Computed values

[r2SCAN + harmonic transition-state theory] threefold-coordinated Ge atom with one dangling bond and three Ge neighbours, near the interface between GeO2 and Ge(001), 1.5 Å into the Ge from interface 2, total charge 0, reaction: Ge• + HF → Ge-F + H (remark: one path at one site in one model; the released atom ends up bonded, not free; only H's modes are counted; no tunnelling; not checked against measurements): hydrogen-to-deuterium isotope effect on the forward reaction rate at 125 °C = 5.0, hydrogen-to-deuterium isotope effect on the forward reaction rate at 400 °C = 2.5, k_H/k_D for the reverse reaction at 125 °C = 2.7, k_H/k_D for the reverse reaction at 400 °C = 1.9
[r2SCAN ΔSCF on r2SCAN+rVV10 geometries] bare m-HfO2(001) surface, F atom (in ClF; bonded to Cl) of reacted ClF3 (split into ClF (on O) and 2 × F (on Hf)), coverage 0.95 per nm² (remark: not checked against measurements; the surface is metastable, as it has a lower form; other products may be lower; less sure, as electrons probably drifted into a level that the hole pulls down): F 1s CLS relative to gas-phase ClF3 (F bonded to Cl, averaged over 3 atoms) = -3.28 eV, core-hole screening (final-state) term of the F 1s shift relative to F bonded to Cl in gaseous ClF3, a 3-atom average = -2.28 eV